Compound  Symmetry  System  Theory  Defect formation energy ΔH_D,q (q = +1, E_F = E_V) [eV]
K4B10O19H4  C2/c  K self-interstitial, under the most favorable growth conditions for the defect  r2SCAN with HSE06 band edges  -1.68